DFT (r2SCAN) predicts that a Ba dopant on a Hf site (Ba_Hf) in monoclinic HfO₂ in P2₁/c (net spin 0 μB at charge 0 and 1 μB at charge -1) (remark: one charge is never the lowest (negative U); such energies were too low in their lab check) has a vertical emission energy for recombination of a conduction band electron with the defect in charge state 0 of 0.19 eV.